DFT results

## an O vacancy with added 2 H near the interface of amorphous HfO2 on amorphous InGa3Zn2O8, 0.7 Å into the amorphous InGa3Zn2O8 from interface 1
r2SCAN results
remark: one site in one model; shallow levels aren't counted; the passivant doesn't stay bonded at the defect; includes a wider rearrangement of the stack
thermodynamically stable charge state for all Fermi levels in the gap of amorphous InGa3Zn2O8: 4 e